Compound & Symmetry & Method & m_e* [mₑ] \\
\hline
triclinic Ag4 Ge1 S6 Si1 & P1, no. 1 & r2SCAN & 0.21 \\